Computed values

LaCuSnS3 in P21/m, +2% biaxial strain in the (001) plane, other dimensions held
functional: vdW-DF3-opt1
calculated band-gap energy: 1.26 eV

Mg3HgS4 in P-43m, -2.25% uniaxial strain along [001]
functional: DD-r²SCANH
calculated band-gap energy: 3.50 eV

boron antimonide in P42/mnm
functional: HISS
remark: without LO-TO splitting
highest optical phonon frequency at Γ: 710 cm-1

Y2ZnIn in P4/mmm
functional: r²SCAN+rVV10+SOC
D(E) averaged from about 0.4 eV below to about 0.4 eV above E_F: 0.587 states/eV per atom